ZB GaAs, Os_Ga center, charge 0, spin 1/2, about C3v symmetry, nucleus: Os with 4 As at 2.38 to 2.40 Å, part of the defect and with the most spin
functional: HSE06
remark: sensitive to the k-mesh
atomic spin population (Voronoi partitioning): 0.544 electrons
l = 0 projected spin population in the atom's PAW sphere: 0.030 electrons
integrated p spin density inside the atomic PAW sphere: 0.013 electrons
integrated d spin density inside the atomic PAW sphere: 0.401 electrons
f-electron spin density integrated over the atomic PAW sphere: -0.002 electrons

ClF3 on hydroxylated β-phase Ga2O3(010), 5.8 terminal and 5.8 bridging OH per nm², adsorbed without dissociation, 0.73/nm²
functional: r2SCAN+rVV10
remark: partly dissociated, with a bond stretched by over 18%; at best metastable, as a reacted form is lower in r2SCAN+rVV10
shortest Cl_ads–O_surf bond distance: 1.98 angstrom
shortest F_ads–Ga_surf bond distance: 1.93 angstrom
largest change in Cl-F bond length on adsorption: 0.406 angstrom